LaIn6 (space group P4/nbm), -1.5% uniaxial strain along [100] by PBEsol (remark: doubtful) -> strain energy 1.784 meV atom⁻¹
NiCoFe<sub>3</sub> (space group No. 42), -1.2% isotropic strain within the (100) plane by MEAM (force field) -> strain energy 0.728 meV atom⁻¹, direction-averaged in-plane stress σ<sub>ip</sub> (positive for tension) -0.747 GPa
Al<sub>3</sub>In<sub>2</sub>N<sub>5</sub> (space group No. 166), +1.2% isotropic strain within the (0001) plane by PET-OMAD-S (machine-learned potential) -> strain energy 4.905 meV atom⁻¹, direction-averaged in-plane stress σ<sub>ip</sub> (positive for tension) 6.473 GPa
YLa<sub>5</sub>O<sub>9</sub> (space group No. 156), +0.75% isotropic strain within the (11-20) plane by MACE-MPA-0 (machine-learned potential) -> strain energy 0.681 meV atom⁻¹, direction-averaged in-plane stress σ<sub>ip</sub> (positive for tension) 0.914 GPa
Ti<sub>2</sub>ZrPb<sub>3</sub>O<sub>9</sub> (space group No. 25), +1.6% isotropic strain within the (001) plane by PET-OMat-S (machine-learned potential) -> strain energy 2.149 meV atom⁻¹, direction-averaged in-plane stress σ<sub>ip</sub> (positive for tension) 1.575 GPa
InB<sub>3</sub>P<sub>4</sub> (space group No. 215), uniaxial strain ∥ [111]: +0.8% by PBE -> strain energy 0.586 meV atom⁻¹, longitudinal stress in uniaxial tension (+) or compression (−) 1.669 GPa
SnGeO<sub>2</sub> (space group No. 129), +4.5% isotropic strain within the (001) plane by r2SCAN+rVV10 -> strain energy 38.42 meV atom⁻¹, direction-averaged in-plane stress σ<sub>ip</sub> (positive for tension) 8.395 GPa
Mo<sub>3</sub>HfN<sub>4</sub> (space group No. 164), -3% isotropic strain within the (0001) plane by PET-OMAD-S (machine-learned potential) -> strain energy 34.22 meV atom⁻¹, direction-averaged in-plane stress σ<sub>ip</sub> (positive for tension) -19.15 GPa
Al<sub>2</sub>NiPt (space group No. 31), -3% equibiaxial strain in (100), other strain components zero by SevenNet-0 (machine-learned potential) -> strain energy 25.16 meV atom⁻¹, direction-averaged in-plane stress σ<sub>ip</sub> (positive for tension) -10.32 GPa
Al<sub>2</sub>Ni<sub>3</sub>Ti<sub>3</sub> (space group No. 6), +1% isotropic strain within the (001) plane by SevenNet-0 (machine-learned potential) -> strain energy 1.065 meV atom⁻¹, direction-averaged in-plane stress σ<sub>ip</sub> (positive for tension) 1.224 GPa
calcite-type GaBO<sub>3</sub>, +3% isotropic strain within the (0001) plane by MACE-MPA-0 (machine-learned potential) -> strain energy 22.39 meV atom⁻¹, direction-averaged in-plane stress σ<sub>ip</sub> (positive for tension) 12.69 GPa
L12 Ni<sub>3</sub>Fe (space group No. 221), uniaxially strained by +1.5% along [001], zero transverse strain by SevenNet-0 (machine-learned potential) -> strain energy 1.830 meV atom⁻¹, longitudinal stress in uniaxial tension (+) or compression (−) 3.546 GPa